Nb2TiSiC4 in P3m1, No. 156 was studied in PBEsol (remark: without LO-TO splitting), where its ω_max(Γ) equals 703 cm^-1.
RbCO3 in R-3c, No. 167 (using the CsCO3 cell parameters) was studied in r2SCAN, where its mean nearest-neighbour distance equals 1.636 angstrom and its ⟨d⟩ from the Rb site to its 6 NNs equals 3.099 angstrom.
Within PBEsol, V2In in I4/mmm, No. 139 (uniaxial ε_[001] = +3%, ε_⊥ = 0) is found to have an in-plane ρ_0 × λ (⊥ c) of 9.068 10⁻¹⁶ Ω m², a ΔE vs. the undeformed cell of 8.913 meV/atom and a stress along the uniaxial loading direction (positive for tension) of 5.822 GPa.
Within vdW-DF-cx, Ba2Cd2Au4ZnAg in C222, No. 21 is found to have a theoretical energy band gap of 0.00 eV.